{"formula": "IrMn2Al3", "sg": "No. 123", "xc": "PBEsol", "density of states within about 0.2 eV of the Fermi level [states/eV per atom]": 0.676, "spin polarisation near the Fermi level [%]": -76.61, "largest spin moment on one atom [μB]": 1.781, "magnetocrystalline anisotropy (positive for an easy axis) [meV/atom]": 0.025, "magnetocrystalline anisotropy per volume (positive for an easy axis) [MJ/m³]": 0.313, "orbital moment of the most magnetic element [μB]": 0.040}
{"formula": "Pt3NiS8", "sg": "R-3m", "case": "+2.4% biaxial strain in the (10-10) plane", "xc": "rev-vdW-DF2", "volume [Å³/atom]": 20.0}